HSE06 on r²SCAN+rVV10 geometries gives polar o-Hf0.5Zr0.5O2 with 3.12% of the cations replaced by Be and 1.56% of the O sites left vacant as compensation (clamped to the polar phase's (001) plane at 0% biaxial strain, in its own lowest orientation, one quasi-random Zr16Hf15BeO63 cell) (remark: not checked against measurements) a highest occupied state relative to that of the polar Pca2_1 film (anion alignment) of 0.00 eV and an E_CBM − E_CBM(polar Pca21 film), aligned at the anions of 0.00 eV.
HSE06 on r²SCAN+rVV10 geometries gives HfO2 in the antipolar Pbca structure with a cation-site Sn doping level of 6.25% (clamped to the polar phase's (001) plane at -2% biaxial strain, in its own lowest orientation, one quasi-random Hf30Sn2O64 cell) (remark: not checked against measurements) a highest occupied state relative to that of the polar Pca2_1 film (anion alignment) of -0.15 eV and an E_CBM − E_CBM(polar Pca21 film), aligned at the anions of -0.24 eV.
HSE06 on r²SCAN+rVV10 geometries predicts that P21/c Hf0.5Zr0.5O2 with 6.25% of the cations replaced by La and 6.25% by Ta (clamped to the polar phase's (001) plane at 0% biaxial strain, in its own lowest orientation, one quasi-random Hf14Zr14La2Ta2O64 cell) (remark: not checked against measurements) has a highest occupied state relative to that of the polar Pca2_1 film (anion alignment) of -0.02 eV and an E_CBM − E_CBM(polar Pca21 film), aligned at the anions of -0.13 eV.
HSE06 on r²SCAN+rVV10 geometries gives P42/nmc-phase Hf0.5Zr0.5O2 whose cation sites are 3.12% Sr and whose O sites are 1.56% vacant, the vacancies compensating the dopant (clamped to the polar phase's (111) plane at +1% biaxial strain, in its own lowest orientation, one quasi-random Zr16Hf15SrO63 cell) (remark: not checked against measurements) a highest occupied state relative to that of the polar Pca2_1 film (anion alignment) of -0.03 eV and an E_CBM − E_CBM(polar Pca21 film), aligned at the anions of 0.51 eV.
HSE06 on r²SCAN+rVV10 geometries predicts that tetragonal (P42/nmc) HfO2 with In on 6.25% of the cation sites and compensating vacancies on 1.56% of the O sites (clamped to the polar phase's (001) plane at -2% biaxial strain, in its own lowest orientation, one quasi-random Hf30In2O63 cell) (remark: not checked against measurements; the tetragonal cell is distorted, and is tetragonal only on average) has a highest occupied state relative to that of the polar Pca2_1 film (anion alignment) of -0.02 eV and an E_CBM − E_CBM(polar Pca21 film), aligned at the anions of 0.16 eV.
HSE06 on r²SCAN+rVV10 geometries predicts that gadolinium-doped HfO2, monoclinic P21/c polymorph, 6.25% cation-site substitution, 1.56% of O sites vacant as compensation (clamped to the polar phase's (001) plane at +3% biaxial strain, in its own lowest orientation, one quasi-random Hf30Gd2O63 cell) (remark: not checked against measurements; 4f levels left out) has a highest occupied state relative to that of the polar Pca2_1 film (anion alignment) of 0.08 eV and an E_CBM − E_CBM(polar Pca21 film), aligned at the anions of 0.57 eV.
HSE06 on r²SCAN+rVV10 geometries gives Be-doped antipolar orthorhombic Pbca HfO2 with 3.12% Be on the cation sites and 1.56% charge-compensating O vacancies on the O sites (clamped to the polar phase's (111) plane at +2% biaxial strain, in its own lowest orientation, one quasi-random Hf31BeO63 cell) (remark: not checked against measurements) a highest occupied state relative to that of the polar Pca2_1 film (anion alignment) of 0.00 eV and an E_CBM − E_CBM(polar Pca21 film), aligned at the anions of -0.31 eV.
HSE06 on r²SCAN+rVV10 geometries predicts that P42/nmc-phase ZrO2 whose cation sites are 12.5% Gd and whose O sites are 3.12% vacant, the vacancies compensating the dopant (clamped to the polar phase's (111) plane at 0% biaxial strain, in its own lowest orientation, one quasi-random Zr28Gd4O62 cell) (remark: not checked against measurements; a more distorted form of the stress-free polar phase is lower; the tetragonal cell is distorted, and is tetragonal only on average; 4f levels left out) has a highest occupied state relative to that of the polar Pca2_1 film (anion alignment) of -0.06 eV and an E_CBM − E_CBM(polar Pca21 film), aligned at the anions of 0.42 eV.